| Formula | Symmetry | System | Functional | Remark | Highest-frequency Γ mode without LO–TO splitting [cm^-1] |
|---|---|---|---|---|---|
| SrAg5 | P6/mmm | in the SrMg5 lattice | HSE06 | without LO-TO splitting | 82 |
| PtAu5 | Cmmm | -3.6% biaxial strain in the (100) plane | r²SCAN | without LO-TO splitting | 170 |
| ZrNbGe2O8 | Immm | external pressure of 5 GPa | r²SCAN | without LO-TO splitting | 824 |
| NaRb2TlF6 | R-3 | biaxially strained by -2.25% in the (0001) plane | GGA-PBEsol | without LO-TO splitting | 478 |
| Sc2TeS | R3m | (11-20) in-plane biaxial strain of +2%, no out-of-plane cell relaxation | GGA-PBEsol | without LO-TO splitting | 330 |
| Sr2ZnNAs | P21/m | - | PET-OMat-S (machine-learned potential) | without LO-TO splitting | 571 |
| Mo2IrZn | P4/mmm | in the Fe2IrZn lattice | GGA-PBEsol | without LO-TO splitting | 320 |
| Cd2Zn2S3Se | Pmm2 | - | r²SCAN | without LO-TO splitting | 309 |
| CaSn2Se3 | Immm | +1.5% shear strain between [001] and [010] | LDA | without LO-TO splitting | 198 |
| NbCu2 | I4/mmm | - | SevenNet-0 (machine-learned potential) | without LO-TO splitting | 184 |
| Mg2Zn2SeTe3 | P-4m2 | on the lattice of Cd2Zn2SeTe3 | HSE06 | without LO-TO splitting | 301 |
| Ag3VTe4 | P-43m | - | vdW-DF | without LO-TO splitting | 236 |
| AlInWO6 | P312 | -1% biaxial strain in the (10-10) plane | GGA-PBEsol | without LO-TO splitting | 844 |
| Fr2YInI6 | Fm-3m | - | r²SCAN+D3(BJ)-ATM | without LO-TO splitting | 160 |
| Y3Co2Ga | P4/mmm | biaxially strained by -0.75% in the (001) plane | r²SCAN | without LO-TO splitting | 187 |
| SnTe (tin monotelluride) | Cmcm | - | optB88-vdW | without LO-TO splitting | 181 |
| Pb3CdSnS5 | R3m | uniaxially strained by +1% along [0001], zero transverse strain | PET-OMat-S (machine-learned potential) | without LO-TO splitting | 239 |
| HfCo2Cu | P4/mmm | on the lattice of HfRh2Cu | optPBE-vdW | without LO-TO splitting | 189 |
| Pb4SSe2Te | Cmmm | - | r²SCAN | without LO-TO splitting | 166 |
| MnZn2CoSe4 | P-42m | -0.75% uniaxial strain along [001] | HSE06 | without LO-TO splitting | 262 |
| BaCu4As2 | Cmmm | biaxially strained by +1.2% in the (100) plane | GGA-PBEsol | without LO-TO splitting | 260 |
| BaWAs3 | C2/m | external pressure of 3 GPa | r²SCAN | without LO-TO splitting | 299 |
| SnCdS2 | P3m1 | in the SnHgS2 lattice | r²SCAN | without LO-TO splitting | 338 |
| AuSn2In | P4/mmm | - | GGA-PBEsol | without LO-TO splitting | 129 |